Calculated properties

## low-density amorphous structure of InGaZnO₄ at 5.24 grams per cubic centimetre, O atom (bonded to 1 In, 1 Ga and 1 Zn; 3.32 Å from the defect) at an O vacancy (charge +2; the missing O was bonded to 1 In, 1 Ga and 1 Zn; nearest metals In at 2.2 Å, Zn at 2.7 Å, Ga at 2.8 Å, Zn at 3.0 Å and Zn at 3.2 Å)
HSE06 on r2SCAN geometries results
remark: such values missed their lab check; a learned potential made the glass
quadrupole coupling C_Q of ¹⁷O: 4.82 MHz

## amorphous In-Ga-Zn oxide (In:Ga:Zn = 4:1:1), O atom (bonded to 3 In and 1 Ga; 2.94 Å from the defect) at an O vacancy holding two H (charge +2; as one H on metal and a hydroxyl; the missing O was bonded to 2 In, 1 Ga and 1 Zn; nearest metals In at 1.6 Å, Ga at 2.4 Å, In at 2.5 Å, Zn at 2.8 Å and In at 3.7 Å)
DFT-r2SCAN results
remark: such values missed their lab check; a learned potential made the glass
quadrupole coupling C_Q of ¹⁷O: 3.61 MHz
field-gradient asymmetry η: 0.50

## amorphous In-Zn mixed oxide with a molar In-to-Zn ratio of 1:1, O atom (bonded to 3 In; to 3 In and 1 Zn without the defect; 2.99 Å from the defect) at an O vacancy (charge 0; the missing O was bonded to 2 In and 1 Zn; nearest metals Zn at 1.7 Å, In at 1.7 Å, In at 2.1 Å, In at 3.2 Å and In at 3.4 Å)
DFT-r2SCAN results
remark: such values missed their lab check; a learned potential made the glass
quadrupole coupling C_Q of ¹⁷O: 4.79 MHz
field-gradient asymmetry η: 0.53

## a-InGaZnO (In:Ga:Zn = 2:3:1), O atom (bonded to 2 In and 1 Ga at 1.95 to 2.13 Å), defect-free, quenched sample 1
LAK on r2SCAN geometries results
remark: such values missed their lab check; a learned potential made the glass
quadrupole coupling C_Q of ¹⁷O: 5.63 MHz

## a-InGaZnO (In:Ga:Zn = 3:2:1), O atom (bonded to 3 In; 2.83 Å from the defect) at an O vacancy holding one H (charge +1; as H on metal; the missing O was bonded to 3 In and 1 Ga; nearest metals Ga at 2.1 Å, In at 2.2 Å, In at 2.3 Å, In at 2.6 Å and Zn at 3.6 Å)
DFT-r2SCAN results
remark: such values missed their lab check; a learned potential made the glass
quadrupole coupling C_Q of ¹⁷O: 4.38 MHz
field-gradient asymmetry η: 0.32

## amorphous In-Ga-Zn oxide (In:Ga:Zn = 1:2:1), O atom (bonded to 1 In, 2 Ga and 1 Zn at 1.89 to 2.29 Å), defect-free, quenched sample 3
LAK on r2SCAN geometries results
remark: such values missed their lab check; a learned potential made the glass; the sign means little, as η is near 1
quadrupole coupling C_Q of ¹⁷O: 0.64 MHz

## a-InGaZnO (In:Ga:Zn = 1:1:2), O atom (bonded to 1 In, 1 Ga and 1 Zn; 3.41 Å from the defect) at an O vacancy (charge 0; the missing O was bonded to 1 In and 2 Zn; nearest metals In at 1.8 Å, Zn at 1.8 Å, Zn at 2.2 Å, Zn at 2.8 Å and In at 3.4 Å)
HSE06 on r2SCAN geometries results
remark: such values missed their lab check; a learned potential made the glass
quadrupole coupling C_Q of ¹⁷O: 3.82 MHz

## amorphous In-Zn oxide (In:Zn = 1:3), O atom (bonded to 2 In and 2 Zn at 1.96 to 2.31 Å), defect-free, quenched sample 1
r2SCAN with semicore states results
remark: such values missed their lab check; a learned potential made the glass
quadrupole coupling C_Q of ¹⁷O: -1.49 MHz

## a-InGaZnO (In:Ga:Zn = 2:1:2), O atom (bonded to 1 In, 1 Ga and 2 Zn; 3.23 Å from the defect) at interstitial H (charge -1; as a hydroxyl; nearest metals Zn at 2.4 Å, Ga at 2.5 Å, Ga at 2.6 Å, In at 2.8 Å and Ga at 2.8 Å)
DFT-r2SCAN results
remark: such values missed their lab check; a learned potential made the glass; the structure isn't a minimum in HSE06; it may ionize in a larger cell; metals trap two of the electrons, and in HSE06 such forms are almost never as stable as charge +1; includes a lasting rearrangement of the glass
quadrupole coupling C_Q of ¹⁷O: 4.45 MHz
field-gradient asymmetry η: 0.59

## amorphous In-Ga-Zn oxide (In:Ga:Zn = 4:2:3), O atom (bonded to 2 In and 1 Zn; 3.08 Å from the defect) at interstitial H (charge -1; as H on metal; nearest metals In at 1.8 Å, In at 2.0 Å, Ga at 2.8 Å, Zn at 3.3 Å and Zn at 3.4 Å)
HSE06 on r2SCAN geometries results
remark: such values missed their lab check; a learned potential made the glass; usually not the lowest form at this charge; includes a lasting rearrangement of the glass
quadrupole coupling C_Q of ¹⁷O: 4.96 MHz

## a-InGaZnO (In:Ga:Zn = 10:1:1), O atom (bonded to 4 In; 3.56 Å from the defect) at an O vacancy (charge +2; the missing O was bonded to 3 In; nearest metals In at 2.4 Å, In at 2.6 Å, In at 2.9 Å, In at 2.9 Å and Zn at 3.2 Å)
LAK on r2SCAN geometries results
remark: such values missed their lab check; a learned potential made the glass
quadrupole coupling C_Q of ¹⁷O: 1.76 MHz

## amorphous Ga-Zn oxide (Ga:Zn = 1:2), O atom (bonded to 1 Ga and 3 Zn; 2.95 Å from the defect) at interstitial H (charge -1; as H on metal; nearest metals Zn at 1.6 Å, Zn at 1.7 Å, Zn at 2.9 Å, Ga at 3.0 Å and Zn at 3.2 Å)
HSE06 on r2SCAN geometries results
remark: such values missed their lab check; a learned potential made the glass; usually not the lowest form at this charge
quadrupole coupling C_Q of ¹⁷O: -1.89 MHz

## a-InGaZnO (In:Ga:Zn = 3:1:2), O atom (bonded to 3 In and 1 Zn at 2.00 to 2.33 Å), defect-free, quenched sample 3
DFT-r2SCAN results
remark: such values missed their lab check; a learned potential made the glass
quadrupole coupling C_Q of ¹⁷O: -2.10 MHz
field-gradient asymmetry η: 0.79

## a-InGaZnO (In:Ga:Zn = 2:1:1), O atom (bonded to 1 In and 2 Ga; 2.73 Å from the defect) at interstitial H (charge +1; as a hydroxyl; nearest metals In at 2.6 Å, Ga at 2.6 Å, In at 2.6 Å, Ga at 2.6 Å and In at 2.9 Å)
HSE06 on r2SCAN geometries results
remark: such values missed their lab check; a learned potential made the glass; includes a lasting rearrangement of the glass
quadrupole coupling C_Q of ¹⁷O: 5.44 MHz

## amorphous In-Ga mixed oxide with a molar In-to-Ga ratio of 1:1, O atom (bonded to 2 In and 2 Ga at 1.89 to 2.21 Å), defect-free, quenched sample 3
LAK on r2SCAN geometries results
remark: such values missed their lab check; a learned potential made the glass; the sign means little, as η is near 1
quadrupole coupling C_Q of ¹⁷O: -0.89 MHz